| Crystal | Symmetry | System | Theory | Remark | Substitution energy E_sub [eV] |
|---|---|---|---|---|---|
| strontium hafnate (SrHfO₃) | R-3c, #167 | Nb_{Hf}, 1 out of 6 | r²SCAN | doubtful | 3.2 |
| Zr3AlS | Cmcm | Pb substituting for Zr (15-fold site), 1 in 18 | HSE06 | - | 2.3 |
| ZnLaC | C2/m, #12 | Au_{Zn}, 1 out of 8 | HSE06 | doubtful: it includes the strain energy of another functional's geometry | -0.7 |
| scheelite strontium tungstate | I4₁/a, #88 | Cu_{W}, 1 out of 8 | r²SCAN | - | 12.9 |
| Cd₂Mg₂CsAs₃ | Pmmm, #47 | Ga_{Cd}, 1 out of 8 | LDA | doubtful: it includes the strain energy of another functional's geometry | 0.3 |
| Ni₁₂Hf₂Si₇ | P-3, #147 | As_{Si} (6-fold site), 1 out of 14 | PET-MAD-S 1.6 (machine-learned potential) | - | 0.4 |
| Pd₃Ba₄ | I-43d, #220 | Au_{Pd}, 1 out of 12 | PET-OMat-S (machine-learned potential) | - | -0.4 |
| BiTe₂ | C2/m, #12 | P_{Te} (site 3 of 4), 1 out of 24 | PET-OMAD-S+D3(BJ) (machine-learned potential) | - | 0.6 |